Calculated properties

gas-phase reaction Ni(tmeda)Cl2 + OH → Ni(CH3N(CH2)CH2CH2N(CH3)CH3)Cl2 + H2O, tmeda: tetramethylethylenediamine
functional: ωB97M-V//ωB97X-D3(BJ)
remark: this method missed its lab check on transition metals' reaction enthalpies; spin-contaminated
enthalpy of reaction at 298 K: -134.4 kJ/mol
Gibbs free energy of reaction at 100 °C and 1 bar: -136.4 kJ/mol
Gibbs free energy of reaction at 200 °C and 1 bar: -136.9 kJ/mol
Gibbs free energy of reaction at 300 °C and 1 bar: -137.3 kJ/mol
Gibbs free energy of reaction at 400 °C and 1 bar: -137.6 kJ/mol